La2SeF2Cl2 (R-3m), +1.2% uniaxial strain along [1-100]; rVV10; minimum optical phonon frequency ω_min at the Γ point (imaginary modes negative) 54.20 cm⁻¹
orthorhombic Au₂CaSrP₂ (No. 44); PET-OMat-S (machine-learned potential); polycrystalline shear modulus in the Voigt-Reuss-Hill approximation 32.54 GPa; Young's modulus E in the Hill approximation 83.66 GPa; maximum zone-centre phonon frequency ω_max of the modelled cell 303.8 cm⁻¹; mixing enthalpy with respect to P63/mmc SrAuP and P63/mmc CaAuP 9.850 meV/atom; Hill-averaged Poisson ratio 0.285; isotropic aggregate V_P 3.882 km s⁻¹
tetragonal ZnCoZrSc (No. 99), +4.5% shear strain between [001] and [100]; DFT (r2SCAN); minimum optical phonon frequency ω_min at the Γ point (imaginary modes negative) 127.7 cm⁻¹
orthorhombic Cu₂NiSc₃ (No. 65), -1.5% biaxial strain in the (001) plane; AM05; electronic density of states near the Fermi level (within about 0.2 eV) 0.697 states/eV per atom
HfTaNbC3 (P3m1), +2.4% biaxial strain in the (11-20) plane, other dimensions held; DFT-PBEsol (remark: doubtful: two programs disagree under PBEsol); total energy per atom referenced to zero strain 28.36 meV/atom
monoclinic TlKS (No. 11); PET-OMat-S+D3(BJ) (machine-learned potential); bulk modulus K 19 GPa
monoclinic Ga₄SiO₈ (No. 12), +3% biaxial strain in the (001) plane; DFT-PBEsol; total (electronic + ionic) dielectric constant 14.4
trigonal V₂O (No. 164); DFT (LDA); average volume per atom 10.0 Å³ per atom
tetragonal InNiMg (No. 107); DFT (r2SCAN); formation energy per atom -0.13 eV per atom
orthorhombic Ir₄Ti₃HfY₂ (No. 21); hybrid DFT (HSE06); electronic density of states near the Fermi level (within about 0.2 eV) 0.734 states/eV per atom
ScCuOTe (P4/nmm); DFT-PBEsol; bulk modulus K 91 GPa
orthorhombic Nb₃TaCN (No. 44); PET-OMAD-S (machine-learned potential); average volume per atom 13.7 Å³ per atom